First-principles data

| crystal | case | theory | remark | result |
|---|---|---|---|---|
| GaN(0001)–Al2O3 interface structure | Al atom (bonded to 1 H at 1.61 Å and 3 O at 1.71 to 1.80 Å; bonded to the added H; 4.3 Å into the amorphous Al2O3 from the interface at the Ga face (0001) of GaN) at interstitial H (charge -1; 3.3 Å into the amorphous Al2O3 from the interface at the Ga face (0001) of GaN) in a stack | r2SCAN ΔSCF on HSE06 geometries | atoms' shifts narrowly missed their lab check; one small model of the interface; the glass has partly ordered; includes a wider rearrangement of the stack; the frozen core made Al's shifts 12% off in test molecules | change in the same atom's Al 2p binding energy on introducing the defect -0.56 eV |
| m-phase HfO2(001) contacted on both sides by Ti3AlC(001) | Al atom (bonded to 1 O at 1.92 Å, 1 C at 2.05 Å and 4 Ti at 2.76 to 3.00 Å; bonded to the added C; in the electrode's outer plane) at interstitial C (0.5 Å outside the electrode's outer plane) in a stack | PBEsol ΔSCF on r2SCAN geometries | atoms' shifts narrowly missed their lab check; one small model of the interface; the stack's own moments are left out; the frozen core made Al's shifts 12% off in test molecules | Al 2p BE shift vs. the mean BE inside the defect-free electrode 0.89 eV; Al 2p core-level shift in the initial-state approximation, relative to the average for atoms inside the electrode in the absence of the defect 0.74 eV; screening contribution to the Al 2p binding-energy shift, referenced to the average inside the electrode of the defect-free stack 0.15 eV |